DFT results

| Compound | Case | Functional | Remark | Minimum Rh-Rh bond length between adsorbate and surface [Å] | Shortest adsorbate-to-substrate Rh–Al bond distance [Å] | Shortest adsorbate-to-substrate F–Al bond distance [Å] | d_max(Rh-F) within the adsorbate [Å] |
|---|---|---|---|---|---|---|---|
| RhF2 adsorbed on the mixed aluminum/rhodium-terminated (110) face of RhAl already covered with 5.9 Al(CH3) species per square nanometer | supercell area of 1.01 nm² | rev-vdW-DF2 | the layer rearranges into a higher form than its reference, and a lower one may exist | 2.80 | 2.88 | 1.82 | 2.07 |